Simulation summary

bare TiN(100), reaction MoCl5 → MoCl5* (between the inhibitors) at a full inhibitor layer of benzotriazole (bound by benzotriazole → C6H4N3* + ½ H2; 5.0 per nm²), less one molecule per cell,, 1.78 nm² cell; r²SCAN+rVV10 (remark: not checked against measurements); energy change of reaction from isolated reactants to adsorbed products: -1.95 eV
a-SiO2 (4.1 OH/nm²), reaction O-[C8H11O2Si]* + Ru(EtCp)2 → O-Ru(EtCp)* + [C8H11O2Si]EtCp (Ru(EtCp)2 = bis(ethylcyclopentadienyl)ruthenium) at a full inhibitor layer of trimethoxy(phenyl)silane (bound by SiPh(OMe)3 + H* → SiC8H11O2* + CH4O; 2.1 per nm²), less one molecule per cell,, 1.45 nm² cell; rev-vdW-DF2//r²SCAN+rVV10 (remark: not checked against measurements; one patch of a glass that a learned potential made; the reference layer relaxed to a lower form; the slab has a lower form); energy change of reaction from isolated reactants to adsorbed products: 2.94 eV; energy of the separated products relative to the separated reactants: 3.55 eV
bare Cu(111), reaction Ru(tmm)(CO)3 → Ru(tmm)(CO)2* + CO* (Ru(tmm)(CO)3 = tricarbonyl(trimethylenemethane)ruthenium) at a full inhibitor layer of CF3COOH (bound by CF3COOH → C2O2F3* + ½ H2; 6.1 per nm²), less one molecule per cell,, 1.48 nm² cell; rev-vdW-DF2//r²SCAN+rVV10 (remark: not checked against measurements; a surface atom is drawn up, over an unknown barrier; the inhibitors move aside, over an unknown barrier); energy change of reaction from isolated reactants to adsorbed products: 0.96 eV
GaN(0001) with 75% of the surface Ga atoms bearing OH and 25% bearing H2O, reaction OH* + BuSH → SBu* + H2O (BuSH = butanethiol), 1.05 nm² cell; HSE06-D3(BJ)//r²SCAN+rVV10 (remark: not checked against measurements; other bonds change too; the polar slab has an unscreened field; the slab has a lower form); energy change of reaction from isolated reactants to adsorbed products: -0.76 eV; energy of the separated products relative to the separated reactants: -0.26 eV; desorption energy of the gaseous by-product: 0.51 eV